DFT results

- CdZn2S2Se in P3m1, trigonal, neutral Se monovacancy (V_Se), supercell of 24 atoms: PBEsol average outward relaxation of the first-neighbor shell around the defect -0.141 Å, maximum host-atom displacement 0.781 Å
- MgZn2S3 in P3m1, neutral Zn vacancy (site 1 of 2), under +1% of biaxial strain in the (0001) plane ({111} on the underlying cubic axes), 24-atom cell: LDA average outward relaxation of the first-neighbor shell around the defect -0.027 Å, maximum host-atom displacement 0.168 Å
- WMoGe2Si2 in Cm, neutral Ge-on-Si antisite (next to 5 Ge, 2 Mo and 3 W), 36-atom cell: PBE average outward relaxation of the first-neighbor shell around the defect 0.023 Å, maximum host-atom displacement 0.029 Å
- CsRbSnCl6 in F-43m, cubic, neutral Sn monovacancy (V_Sn), supercell of 36 atoms: PBEsol average outward relaxation of the first-neighbor shell around the defect -0.168 Å, maximum host-atom displacement 0.848 Å
- TaNbN2 in P-6m2, hexagonal, neutral Ta antisite on the Nb site (Ta_Nb), supercell of 36 atoms: PBEsol average outward relaxation of the first-neighbor shell around the defect -0.010 Å, maximum host-atom displacement 0.011 Å
- Ti2CN in R-3m, rhombohedral, neutral N monovacancy (V_N), supercell of 28 atoms: r2SCAN average outward relaxation of the first-neighbor shell around the defect 0.082 Å, maximum host-atom displacement 0.086 Å
- GaAl4N5 in R3m, rhombohedral, neutral Al antisite on the Ga site (Al_Ga), supercell of 40 atoms: PBEsol average outward relaxation of the first-neighbor shell around the defect -0.044 Å, maximum host-atom displacement 0.051 Å
- Si2GeSn in P3m1, trigonal, neutral Sn monovacancy (V_Sn), supercell of 36 atoms: PBE average outward relaxation of the first-neighbor shell around the defect -0.510 Å, maximum host-atom displacement 0.661 Å
- Ge2PbC3 in P3m1, trigonal, neutral Ge monovacancy (V_Ge) (site 1 of 2), supercell of 24 atoms: r2SCAN average outward relaxation of the first-neighbor shell around the defect 0.262 Å, maximum host-atom displacement 0.271 Å
- La3NbO7 in Cmcm, neutral Nb vacancy, 44-atom cell: PBE average outward relaxation of the first-neighbor shell around the defect 0.314 Å, maximum host-atom displacement 0.424 Å
- GaAl3P2Sb2 in P-4m2, tetragonal, neutral P antisite on the Al site (P_Al) (next to 2 P and 2 Sb), supercell of 32 atoms: PBE average outward relaxation of the first-neighbor shell around the defect 0.037 Å, maximum host-atom displacement 0.089 Å
- GaAl5Sb6 in Cm, neutral Sb vacancy (site 6 of 6), 36-atom cell: PBEsol average outward relaxation of the first-neighbor shell around the defect -0.253 Å, maximum host-atom displacement 0.606 Å
- In3AlN4 in P3m1, neutral In-on-Al antisite, 32-atom cell: PBEsol average outward relaxation of the first-neighbor shell around the defect 0.174 Å, maximum host-atom displacement 0.193 Å
- Ga4Se3S in P3m1, neutral Ga vacancy (site 3 of 4), under -2.4% of biaxial strain in the (0001) plane, 32-atom cell: PBE+D3(BJ) average outward relaxation of the first-neighbor shell around the defect 0.169 Å
- Ru in Fm-3m, cubic, neutral lattice vacancy (V_Ru), supercell of 27 atoms: LDA average outward relaxation of the first-neighbor shell around the defect 0.025 Å, maximum host-atom displacement 0.025 Å
- Hf3TaNb2C6 in P-3m1, trigonal, neutral Hf monovacancy (V_Hf) (site 1 of 2), supercell of 36 atoms: PBE average outward relaxation of the first-neighbor shell around the defect 0.069 Å, maximum host-atom displacement 0.069 Å
- Ga2Al3P2As3 in Cm, monoclinic, neutral As monovacancy (V_As) (site 2 of 3), supercell of 30 atoms: PBE average outward relaxation of the first-neighbor shell around the defect -0.240 Å, maximum host-atom displacement 0.283 Å
- InAlO3 in R32, neutral O vacancy (next to 2 Al and 2 In), 40-atom cell: PBEsol average outward relaxation of the first-neighbor shell around the defect -0.094 Å, maximum host-atom displacement 0.366 Å
- MgHgZn2S4 in P3m1, trigonal, neutral Hg monovacancy (V_Hg), supercell of 32 atoms: PBE average outward relaxation of the first-neighbor shell around the defect -0.190 Å, maximum host-atom displacement 0.225 Å
- ZrN in P63/mmc, neutral Zr vacancy, under +0.8% of biaxial strain in the (0001) plane, 36-atom cell: PBEsol average outward relaxation of the first-neighbor shell around the defect 0.112 Å, maximum host-atom displacement 0.116 Å
- Ge9Si7 in Pm, monoclinic, neutral Ge monovacancy (V_Ge) (site 8 of 9), supercell of 32 atoms: PBEsol average outward relaxation of the first-neighbor shell around the defect -0.351 Å, maximum host-atom displacement 0.398 Å
- WRu in P-6m2, neutral Ru-on-W antisite, 36-atom cell: PBEsol average outward relaxation of the first-neighbor shell around the defect -0.022 Å, maximum host-atom displacement 0.025 Å
- stannite-type Cu2CoSnS4, neutral Co antisite on the Cu site (Co_Cu), supercell of 32 atoms: PBEsol average outward relaxation of the first-neighbor shell around the defect -0.095 Å, maximum host-atom displacement 0.113 Å
- Mo4S3Se3Te2 in Pm, monoclinic, neutral Te antisite on the Se site (Te_Se) (site 3 of 3), supercell of 24 atoms: r2SCAN+D3(BJ) average outward relaxation of the first-neighbor shell around the defect 0.046 Å, maximum host-atom displacement 0.063 Å